Sn2Ge2CSi7 in Cm, No. 8 by SevenNet-l3i5 (machine-learned potential) -> G_VRH 24.91 GPa, modulus of elasticity (Hill average) 66.68 GPa, maximum phonon frequency at Γ (simulation cell) 659.0 cm-1
Ga2NAs (11-20) in R3m, No. 160, 7.3 Å slab by PBE+D3 -> E_vac − E_VBM 4.9 eV
NbSSe in P-6m2, No. 187 by PBE+D3(BJ) -> unit-cell edge length a 3.358 Å, cell length c 11.82 Å
ordered CdS0.5Se0.5 (11-20) in R3m, No. 160, 8.6 Å slab by r2SCAN+rVV10 -> electron affinity (EA) 4.3 eV
hafnium titanium niobium nitride (Hf2TiNb3N6) in P3m1, No. 156 by DFT-r2SCAN -> unit-cell edge length a 3.018 Å, cell length c 16.39 Å
InGa2SbBi2 in P3m1, No. 156 by DFT-r2SCAN -> unit-cell edge length a 4.544 Å, cell length c 11.12 Å
ordered Si0.5Ge2.5N4 in Pm, No. 6, neutral Si-on-Ge antisite defect (site 1 of 5), 42-atom cell, chemical potentials of the pure elements by DFT-PBE -> energy of formation -2.3 eV
ordered GeS0.5Se0.5 in Pmc2_1, No. 26, 2D sheet, 1-layer-thick film by vdW-DF -> electron affinity (EA) 3.2 eV
Sc2Ge2S5 in P-3m1, No. 164, 2D sheet, 1-layer-thick film by LAK -> electron affinity (EA) 4.8 eV
ordered Al0.5In0.5N (110) in P4/mmm, No. 123, 8.8 Å slab by HSE06@PBE -> calculated electronic band gap 1.5 eV [lab value: Al0.5In0.5N (alloy, wurtzite, P63mc): optical gap 2.56 eV (film, sputtered on sapphire, degenerate n-type 10^20-10^21 cm-3, Burstein-Moss shifted)]
NaAgN2O4 in Cm, No. 8 by HSE06@PBE -> calculated max. energy gap near E_F 3.555 eV, calculated occupied-unoccupied gap 3.555 eV
Ti2VCN2 (11-20) in P3m1, No. 156, 4.4 Å slab by DFT-PBEsol -> density of electronic states g(E) within roughly 0.2 eV on either side of the Fermi level 0.547 states/eV per atom
Al2Cd intermetallic in I4/mmm, No. 139, (100) facet, 9.1 Å slab by DFT-PBE -> average nearest-neighbor distance ⟨d_NN⟩ 2.815 Å, film thickness measured between the outermost atomic centers 7.666 Å, separation of the closest pair of atoms 2.741 Å
B11 TiCu (001), 11.7 Å slab by DFT (LDA) -> density of electronic states g(E) within roughly 0.2 eV on either side of the Fermi level 1.097 states/eV per atom
Zn2SnGeO6 in R3, neutral Ge-on-Sn antisite, 40-atom cell by DFT (LDA) -> mean outward relaxation of the nearest neighbours around the defect -0.132 Å, displacement d_max of the most displaced host atom 0.192 Å
InTaS2Se2 in Pm, No. 6, 2D sheet, 1-layer-thick film by DFT-r2SCAN -> calculated smallest direct gap 0.506 eV